Simulation summary

4H-SiC, point defect O_C, 4H polytype, hexagonal (h) C site, neutral, O relaxed off the site, 1e20 defects/cm³, 300 K, relaxation-time approximation | r2SCAN + T-matrix and Boltzmann transport (remark: this method missed its lab check; rough, as a distortion around the defect is nearly unstable) | phonon frequency (below which 50% of the heat is carried) 5.3 THz | phonon mean free path (below which 50% of the heat is carried) 88 nm
hydrogenated amorphous silicon carbonitride (SiCN:H) with 21% H (modelled as Si46N32C26H28), one H2O molecule, at one cell's bottleneck, in a ring of 4 Si, 3 C and 1 N atoms, centred 1.4 Å from the nearest atom of the undisturbed glass, closest contact H to C 1.51 Å | r2SCAN+rVV10 (remark: the glass is a bond-switching model; for the intact gas, which may also react with the glass; a lower path may be missing) | length of the hop over the barrier 3.3 Å | largest net move of an atom of the glass in the hop over the barrier 3.0 Å | barrier of that single hop from its shallower side (at coarser settings) 3.31 eV | barrier of that single hop from its deeper side (at coarser settings) 4.10 eV
m-phase HfO₂ (P21/c) with a titanium content of 6.25% of all cations, +3% biaxial strain relative to the polar phase's (111) plane, lowest-energy orientation for this phase, one Hf₃₀Ti₂O₆₄ SQS cell | r2SCAN+rVV10 | effective coordination number of Ti 6.0 | mean bond length of Ti 2.022 Å | effective coordination number of Hf 6.7 | mean bond length of Hf 2.126 Å | effective coordination number of O 3.4 | mean bond length of O 2.117 Å
amorphous InGaZnO4 of low density (5.53 g/cm³), O atom (bonded to 1 In and 2 Ga; 2.81 Å from the defect) at interstitial H (charge -1; as H on metal; nearest metals Ga at 1.5 Å, Ga at 2.5 Å, Zn at 2.8 Å, Ga at 3.3 Å and Ga at 3.4 Å) | HSE06 on r2SCAN geometries (remark: such values missed their lab check; a learned potential made the glass; usually not the lowest form at this charge; includes a lasting rearrangement of the glass) | quadrupole coupling C_Q of ¹⁷O 5.16 MHz
the gas-phase ion-pair formation e⁻ + HiPr-amd → CH3CHNC(CH3)NHCH(CH3)2⁺ + CH3⁻ + e⁻, parent molecule: N,N'-diisopropylacetamidine | B2GP-PLYP-D3(BJ)//ωB97X-D3(BJ) (remark: not checked against measurements) | thermochemical threshold energy at 0 K 8.29 eV
β-Si₃N₄ (P6₃/m, #176), V_N–Mg_Si, charge 0, spin 1/2, on the N site with 3 Si at a mean 1.73 Å, about Cs symmetry, nucleus: Si with 3 N at 1.69 Å, with the most spin | PBEsol on HSE06 geometries (remark: this charge is never the stable one; the isotropic part lacks core polarization) | isotropic ²⁹Si hyperfine coupling a -155 MHz | axial ²⁹Si hyperfine coupling b (A∥ = a + 2b) -18.9 MHz
gaseous SnH(OMe), name: hydrido(methoxo)tin | ωB97X-D3(BJ) | Hirshfeld charge on the Sn atom 0.41 e | Hirshfeld charge on the lone H on the central Sn -0.14 e | Hirshfeld charge on the methoxo ligand -0.27 e
H atom transfer from adsorbed CHNH₂ to the Si-terminated CoSi₂(111) surface, leaving CNH₂* | rev-vdW-DF2 (remark: this method missed its lab check) | activation barrier from the adsorbed reactant 0.91 eV